Calculated properties

According to r²SCAN, HfTi2NbC4 in P2/m has an absolute value of the nuclear quadrupole coupling constant of niobium of 13.6 MHz and a highest Nb NQR frequency of 2.23 MHz. At the r2SCAN+rVV10 level, Rb2TcBrCl5 in I4mm, tetragonal shows a n(Rb 4p) per atom summed over filled states of 6.0, an occupied Rb 4p band centre relative to the VBM of -9.05 eV, a n(Tc 4d) per atom summed over filled states of 5.1, an occupied Tc 4d band centre relative to the VBM of -2.75 eV, a n(Br 4p) per atom summed over filled states of 5.4 and an occupied Br 4p band centre relative to the VBM of -1.49 eV.